Computed values

Task: estimate the r2SCAN result for B2 CuSc (space group Pm-3m).
Answer: elastic constant C44 50.18 GPa, Drude plasma energy (mean over directions) 5.532 eV, resistivity times mean free path, ρλ (mean over directions) 9.389 10⁻¹⁶ Ω m², Poisson's ratio (Hill average) 0.305, longitudinal speed of sound in a polycrystal 5.369 km/s and transverse speed of sound in a polycrystal 2.844 km/s